{"formula": "I in place of one Si atom in the top plane of the Si-terminated hexagonal MoSi2(10-11) surface", "case": "I relaxes off the site", "xc": "BEEF-vdW on rescaled rev-vdW-DF2 geometries", "remark": "the same calculation in rev-vdW-DF2 missed its lab check on pure metals", "I-for-Si substitutional energy with μ(I) = E(HI, gas) − ½E(H2, gas) and μ(Si) = E(solid Si) per atom [eV]": -0.62, "energy of the impurity at this site relative to the same kind of site 4.5 Å deep (negative means more stable here) [eV]": -5.33}
{"formula": "substitutional Zr atom in the top layer of Mo(100)", "xc": "BEEF-vdW on rescaled rev-vdW-DF2 geometries", "remark": "the same calculation in rev-vdW-DF2 missed its lab check on pure metals", "reaction energy ΔE for host + Zr(s) → Zr-substituted host + Mo(s) [eV]": -1.23, "energy of the impurity at this site relative to the same kind of site 4.6 Å deep (negative means more stable here) [eV]": -1.40}
{"formula": "Bi on Ti's site in amorphous Ti38B25N37", "case": "mean over sites", "xc": "r2SCAN meta-GGA", "remark": "not checked against measurements; a learned potential made the glass", "formation energy of the substitutional atom, bulk Bi and Ti references [eV]": 5.95}
{"formula": "one Rh atom filling a single Al vacancy in the top atomic layer of the Al-terminated (100) facet of RuAl", "xc": "rev-vdW-DF2", "remark": "this method missed its lab check on pure metals", "reaction energy ΔE for host + Rh(s) → Rh-substituted host + Al(s) [eV]": 1.85, "energy of the impurity at this site relative to the same kind of site 5.8 Å deep (negative means more stable here) [eV]": -0.34}
{"formula": "Ru(10-10) with one Ru atom 3.0 Å below the surface replaced by Ir", "xc": "BEEF-vdW on rescaled rev-vdW-DF2 geometries", "remark": "the same calculation in rev-vdW-DF2 missed its lab check on pure metals", "reaction energy ΔE for host + Ir(s) → Ir-substituted host + Ru(s) [eV]": -0.12, "energy of the impurity at this site relative to the same kind of site 4.6 Å deep (negative means more stable here) [eV]": 0.11}
{"formula": "N-terminated ε-TaN(10-11) with one Ta atom 3.3 Å below the surface replaced by Sb", "xc": "BEEF-vdW on rescaled rev-vdW-DF2 geometries", "remark": "the same calculation in rev-vdW-DF2 missed its lab check on pure metals", "substitution energy E_sub with SbH3 gas minus 3/2 H2 as the Sb reservoir and solid Ta as the Ta reservoir [eV]": 3.40}
{"formula": "Hf_Ta in a-Ta4N", "case": "unweighted average over sites", "xc": "RPBE on r2SCAN geometries", "remark": "not checked against measurements; a learned potential made the glass", "formation energy of the substitutional atom, bulk Hf and Ta references [eV]": -0.01}
{"formula": "Zr on Ti's site in amorphous Ru50Ti50", "case": "mean over sites", "xc": "PBEsol on r2SCAN geometries", "remark": "not checked against measurements; a learned potential made the glass; only 1 site gave a value", "formation energy of the substitutional atom, bulk Zr and Ti references [eV]": 0.50}
{"formula": "Li_Ti in a-Ti35Al15N50", "case": "unweighted average over sites", "xc": "PBEsol on r2SCAN geometries", "remark": "not checked against measurements; a learned potential made the glass", "formation energy of the substitutional atom, bulk Li and Ti references [eV]": 1.24}
{"formula": "Pt_Ir in a-Ir45Ta55", "case": "unweighted average over sites", "xc": "PBEsol on r2SCAN geometries", "remark": "not checked against measurements; a learned potential made the glass; only 2 sites gave a value", "formation energy of the substitutional atom, bulk Pt and Ir references [eV]": -0.11}
{"formula": "Zr in place of one Si atom 2.6 Å below the Si-terminated MnP-type RhSi(011) surface", "case": "axes b < a < c", "xc": "RPBE on rescaled rev-vdW-DF2 geometries", "remark": "the same calculation in rev-vdW-DF2 missed its lab check on pure metals", "reaction energy ΔE for host + Zr(s) → Zr-substituted host + Si(s) [eV]": 0.41}
{"formula": "single As-for-Ti substitution 4.5 Å deep in the Si-terminated C49-TiSi2(021) slab", "case": "setting a < c < b, As not retained on the lattice site", "xc": "rev-vdW-DF2", "remark": "this method missed its lab check on pure metals; the real surface would probably be partly covered by its own adatoms; metastable, as a structure with a displaced host atom lies lower", "substitution energy E_sub with AsH3 gas minus 3/2 H2 as the As reservoir and solid Ti as the Ti reservoir [eV]": 3.55}
{"formula": "Pt_Ti in a-Ti38B25N37", "case": "unweighted average over sites", "xc": "PBEsol on r2SCAN geometries", "remark": "not checked against measurements; a learned potential made the glass", "formation energy of the substitutional atom, bulk Pt and Ti references [eV]": 3.11}
{"formula": "Pd in place of one Mo atom 0.6 Å below the Si-terminated Mo3Si(110) surface", "xc": "RPBE on rescaled rev-vdW-DF2 geometries", "remark": "the same calculation in rev-vdW-DF2 missed its lab check on pure metals", "reaction energy ΔE for host + Pd(s) → Pd-substituted host + Mo(s) [eV]": -0.14, "energy of the impurity at this site relative to the same kind of site 4.1 Å deep (negative means more stable here) [eV]": -1.41}
{"formula": "Zn_W in a-W36Si14N50", "case": "unweighted average over sites", "xc": "r2SCAN meta-GGA", "remark": "not checked against measurements; a learned potential made the glass; the glass settled further at some sites", "formation energy of the substitutional atom, bulk Zn and W references [eV]": -0.01}
{"formula": "one S atom filling a single Si vacancy 2.6 Å beneath the Si/Ti-terminated (0001) facet of Ti5Si3", "xc": "r2SCAN+rVV10 on rescaled rev-vdW-DF2 geometries", "remark": "the same calculation in rev-vdW-DF2 missed its lab check on pure metals; the slab may have a lower magnetic state", "E_f(S_Si) referenced to H2S(g) − H2(g) and solid Si [eV]": -0.74}
{"formula": "Zn_W in a-WSi2", "case": "unweighted average over sites", "xc": "RPBE on r2SCAN geometries", "remark": "not checked against measurements; a learned potential made the glass", "formation energy of the substitutional atom, bulk Zn and W references [eV]": 1.40}
{"formula": "Si on W's site in amorphous Ta40W35Si25", "case": "mean over sites", "xc": "r2SCAN meta-GGA", "remark": "not checked against measurements; a learned potential made the glass; only 2 sites gave a value", "formation energy of the substitutional atom, bulk Si and W references [eV]": -0.18}
{"formula": "Rh(100) with one Rh atom 3.7 Å below the surface replaced by Zr", "xc": "RPBE on rescaled rev-vdW-DF2 geometries", "remark": "the same calculation in rev-vdW-DF2 missed its lab check on pure metals", "reaction energy ΔE for host + Zr(s) → Zr-substituted host + Rh(s) [eV]": -1.98}
{"formula": "single Mg-for-Ni substitution in the top atomic plane of a ferromagnetic Ni(111) slab", "xc": "RPBE on rescaled rev-vdW-DF2 geometries", "remark": "the same calculation in rev-vdW-DF2 missed its lab check on pure metals", "E_f(Mg_Ni) vs. solid Mg and FM bulk Ni [eV]": -0.77, "energy of the impurity at this site relative to the same kind of site 4.0 Å deep (negative means more stable here) [eV]": -0.70}
{"formula": "Pd_Zr defect 1.1 Å beneath the Si-terminated (021) surface of ZrSi2", "case": "axis convention c < a < b", "xc": "rev-vdW-DF2", "remark": "this method missed its lab check on pure metals", "reaction energy ΔE for host + Pd(s) → Pd-substituted host + Zr(s) [eV]": 1.67, "energy of the impurity at this site relative to the same kind of site 4.6 Å deep (negative means more stable here) [eV]": -1.23}
{"formula": "As_Si in CoSi2(110) (Co/Si-terminated, site depth 1.9 Å)", "xc": "BEEF-vdW on rescaled rev-vdW-DF2 geometries", "remark": "the same calculation in rev-vdW-DF2 missed its lab check on pure metals", "substitution energy E_sub with AsH3 gas minus 3/2 H2 as the As reservoir and solid Si as the Si reservoir [eV]": 0.13, "energy of the impurity at this site relative to the same kind of site 3.8 Å deep (negative means more stable here) [eV]": 0.00}
{"formula": "Sc in place of one Co atom 0.2 Å below the Al/Co-terminated CoAl(110) surface", "case": "Sc relaxes off the site", "xc": "BEEF-vdW on rescaled rev-vdW-DF2 geometries", "remark": "the same calculation in rev-vdW-DF2 missed its lab check on pure metals", "E_f(Sc_Co) vs. solid Sc and FM bulk Co [eV]": -0.10, "energy of the impurity at this site relative to the same kind of site 4.1 Å deep (negative means more stable here) [eV]": -2.20}
{"formula": "TiN(100) surface with one top-plane N atom replaced by Zn", "case": "Zn shifts off the site during geometry optimization", "xc": "RPBE on rescaled rev-vdW-DF2 geometries", "remark": "the same calculation in rev-vdW-DF2 missed its lab check on pure metals; run without spin, though it may be magnetic", "E_f(Zn_N) with μ_Zn from bulk Zn and μ_N = E(NH3, g) − 3/2 E(H2) [eV]": 1.98, "energy of the impurity at this site relative to the same kind of site 4.3 Å deep (negative means more stable here) [eV]": -3.80}